Calculated properties

* CdZn2Se3 in Cc, p-type carriers: r²SCAN + spin-orbit coupling Seebeck coefficient at 300 K (doping 1e+18 per cm³) 504 μV/K, Seebeck coefficient at 300 K (doping 1e+19 per cm³) 308 μV/K, Seebeck coefficient at 300 K (doping 1e+20 per cm³) 136 μV/K, Seebeck coefficient at 300 K (doping 1e+21 per cm³) 48 μV/K